Calculated properties

Hg$_{2}$SiS$_{4}$ (I$\bar{4}$), $\mathrm{Al_{Hg}}$ (site 2 of 2), site fraction 1/10 / PET-OMAD-S (machine-learned potential) / substitution energy: -1.91 eV
TaWS$_{2}$Se$_{2}$ (P3m1), $\mathrm{V_{Ta}}^{0}$, supercell size: 24 atoms, reference: pure elements / TM (remark: doubtful: it includes the strain energy of another functional's geometry) / defect formation energy: 4.37 eV
silica (SiO$_{2}$) (P1), $\mathrm{Sn_{Si}}$ (site 1 of 4), site fraction 1/16 / PBEsol / substitution energy: 4.80 eV
Al$_{2}$B$_{4}$N$_{5}$P (R3), nanosheet, layer number N = 1 / rev-vdW-DF2 / energy of formation: -0.76 eV/atom
BaFeTeO$_{6}$(11$\bar{2}$0) surface (P312), 10.2 Å thin film / HLE16 / net moment: 0.44 μB/atom
CaLaBi6 (P4/mmm), As substituting for Bi (next to 8 Bi and 4 Ca), 1 in 24 / TM (remark: doubtful: it includes the strain energy of another functional's geometry) / substitution energy: 0.18 eV
Rb$_{2}$LiTiCl$_{6}$(10$\bar{1}$0) surface (P$\bar{3}$m1), 12.1 Å thin film / HSE06 / mean distance to the nearest neighbour: 2.628 Å / distance between the film's outermost nuclei: 10.12 Å
Ta$_{3}$Si$_{4}$ (I4/mmm) / MACE-MPA-0 (machine-learned potential) / volume: 15.3 Å³/atom